Simulation summary

We ran PBEsol on HSE06 geometries on the model's 2 As atoms bonded to two Ga and one As in the GaAs in a stack of Al2O3/As-terminated GaAs(001) (remark: atoms' shifts narrowly missed their lab check; one small model of the interface) and found that its mean initial-state ΔBE(As 3d) relative to the GaAs interior average is 0.11 eV, its minimum initial-state As 3d core-level shift relative to the mean line inside the GaAs is 0.07 eV and its maximum arsenic 3d binding-energy shift neglecting final-state relaxation, relative to the GaAs-interior mean is 0.16 eV.

We ran PBEsol on HSE06 geometries on the model's 48 As atoms bonded to four Ga in the GaAs in a stack of pseudomorphic In0.5Ga0.5P on GaAs(001) (remark: atoms' shifts narrowly missed their lab check; one small model of the interface; the alloy is an ordered stand-in) and found that its mean initial-state ΔBE(As 3d) relative to the GaAs interior average is 0.00 eV, its minimum initial-state As 3d core-level shift relative to the mean line inside the GaAs is -0.01 eV and its maximum arsenic 3d binding-energy shift neglecting final-state relaxation, relative to the GaAs-interior mean is 0.00 eV.